DFT results

Formula; Space group; Case; Functional; Density of states within about 0.2 eV of the Fermi energy [states/eV per atom]
Zr2TiVC4; R3m; (11-20) face, slab thickness = 6.3 Å; DFT (r2SCAN); 0.425
HfMoN; P4/nmm; (110) face, slab thickness = 9.0 Å; DFT-PBEsol; 0.390